Crystal, Space group, Theory, Result
HfCo2Zn, Fm-3m, r2SCAN with spin–orbit coupling, "orbital moments (spins along c, Co) 0.061 μB; orbital moments (spins along a, Co) 0.046 μB"
Ba2CdTe3, Pnma, r2SCAN+rVV10 shifted to the HSE06 gap, refractive index at 589 nm (along a) 2.84; refractive index at 589 nm (along b) 2.83; refractive index at 589 nm (along c) 2.83
KBaHgBi, F-43m, r2SCAN shifted to the HSE06 gap with spin–orbit coupling, refractive index at long wavelengths 4.57; electronic permittivity 20.9; refractive index at 589 nm 2.33; onset of direct absorption at 1 per μm 0.71 eV; calculated onset above band gap 0.00 eV; onset of direct absorption at 10 per μm 0.89 eV
C18H24N6NiS4, C2, r2SCAN+rVV10, hole mass (along a) 33 m_e
Zr9Mo4P, P63/mmc, r2SCAN, mean Bader basin volume (Zr) 18.9 Å³; mean Bader basin volume (Mo) 23.0 Å³; mean Bader basin volume (P) 24.4 Å³
CuInBi, F-43m, r2SCAN, calculated band gap 0.00 eV
Sr2MgCu4Ge3, P-4m2, r2SCAN, interband ε2 (3 eV) 9.1; interband ε2 (5 eV) 6.1
MgZn2MnO4, I-42m, r2SCAN+U, energy above hull 50 meV/atom; density 4.67 g/cm³
Sr4Ca3Rh2, C2/m, r2SCAN, elastic constant (C44) 5.5 GPa; elastic constant (C55) 6.2 GPa; elastic constant (C66) 20.0 GPa; elastic constant (C15) 0.0 GPa; elastic constant (C25) -2.8 GPa; elastic constant (C35) 3.9 GPa
Sr2PtP, P21/m, r2SCAN+rVV10, states at the Fermi level 0.50 per eV per atom
Sr2Ir4InGa3, P-4m2, r2SCAN, interband ε2 (0.5 eV) 45; interband ε2 (0.75 eV) 36; interband ε2 (1 eV) 34; interband ε2 (1.25 eV) 26; interband ε2 (1.5 eV) 24; interband ε2 (2 eV) 23
FeNi3Pt12, P4/mmm, r2SCAN, energy of formation -0.14 eV/atom